First-principles data

## Fe3PdPt3 [R3, #146]
PET-OMat-S (machine-learned potential) results
remark: without LO-TO splitting
ω_max(Γ): 204 cm⁻¹

## AuTa [P4/mmm]
DFT-PBEsol results
remark: without LO-TO splitting
ω_max(Γ): 151 cm⁻¹

## MgPbSeTe [R3m, #160], keeping the PbCdSeTe lattice
DFT-r2SCAN results
remark: without LO-TO splitting
ω_max(Γ): 190 cm⁻¹

## Mo3Ta3N4 [P4mm, #99], -0.5% axial strain in the [110] direction
SevenNet-0 (machine-learned potential) results
remark: without LO-TO splitting
ω_max(Γ): 554 cm⁻¹

## ZrTiN2 [P4/mmm], at 1.5 GPa
PET-OMAD-S (machine-learned potential) results
remark: without LO-TO splitting
ω_max(Γ): 584 cm⁻¹

## Pt2GeSi [P2_1/c, #14]
MACE-MPA-0 (machine-learned potential) results
remark: without LO-TO splitting
ω_max(Γ): 354 cm⁻¹

## InAlSb2 [P-4m2], -0.75% biaxial strain in the (001) plane
MACE-MPA-0 (machine-learned potential) results
remark: without LO-TO splitting
ω_max(Γ): 284 cm⁻¹

## potassium trisulfide (K2S3) [Cmc2_1, #36], (001) in-plane biaxial strain of -1.5%
DFT-PBEsol results
remark: without LO-TO splitting
ω_max(Γ): 450 cm⁻¹

## Si2GeSn [Pmm2, #25], (001) in-plane biaxial strain of +3%
PET-MAD-S 1.6 (machine-learned potential) results
remark: without LO-TO splitting
ω_max(Γ): 427 cm⁻¹

## TiLaSO6 [P312, #149]
MACE-MPA-0 (machine-learned potential) results
remark: without LO-TO splitting
ω_max(Γ): 669 cm⁻¹

## calcium orthostannate (Ca2SnO4) [Pbam, #55], -1% axial strain in the [001] direction
rigid-ion Morse (force field) results
remark: without LO-TO splitting
ω_max(Γ): 726 cm⁻¹

## ZrCo2Si2 [I4/mmm, #139], ε = -2.25% along [110], all other strain components zero
SevenNet-0 (machine-learned potential) results
remark: without LO-TO splitting
ω_max(Γ): 468 cm⁻¹